First-principles data

According to r2SCAN+SOC, YScHf2Ag2 [P-1] (remark: doubtful: it includes the strain energy of another functional's geometry) has an energy of mixing from ScHfAg and YHfAg in the Cmcm structure of 11.03 meV/atom.